Computed values

| compound | space group | functional | volume [Å³/atom] |
|---|---|---|---|
| francium radium zinc fluoride (FrRa2Zn2F9) | R3m, No. 160 | r²SCAN | 16.1 |
| ScMg4Pd5 | P4/mmm | r²SCAN | 16.2 |
| V-Co-Pd compound V2Co2Pd | P4/mbm, No. 127 | r²SCAN | 12.3 |
| copper tin oxide (Cu6SnO8) | Fm-3m, No. 225 | r2SCAN+U | 12.8 |
| LaCu5In7 | Imm2 | r²SCAN | 19.1 |
| Mn6Rh5Pd | Cmmm | r²SCAN | 14.1 |
| yttrium iridium telluride (Y2IrTe) | R3m, No. 160 | r2SCAN+rVV10 | 26.4 |
| Sc-Nb-Ga compound Sc5NbGa6 | C2/m, No. 12 | r²SCAN | 18.1 |